Computed values

Task: estimate the r2SCAN+rVV10 result for Bi3Cu (Cmce, #64).
Answer: density 10.42 g cm⁻³, energy relative to competing phases 143 meV per atom, cohesive energy Ec 2.80 eV per atom and D(EF) 0.49 per eV per atom

Task: estimate the r2SCAN+U result for La3Cu2InO9 (P-3c1).
Answer: density 7.15 g cm⁻³ and energy relative to competing phases 64 meV per atom